We ran DD-RSH-CAM on the Au interstitial in 3C-silicon carbide (No. 216) and found that its distance between Au and its nearest neighbor C in the +1 charge state is 2.05 Å.